At the HSE06 level, Ba<sub>2</sub>SrCaS<sub>4</sub> (Cmmm, No. 65) shows a mean atomic volume of 29 A^3/atom.
According to PBEsol, B4PAsSb2 (Pmm2) (at 2 GPa) has a mean atomic volume of 15 A^3/atom.
According to PBE0, KZn2BO3Cl2 (R32) (+0.75% biaxial strain in the (0001) plane) has a mean atomic volume of 21 A^3/atom.
According to r2SCAN, GaAl2BAs4 (Amm2) has a mean atomic volume of 21 A^3/atom.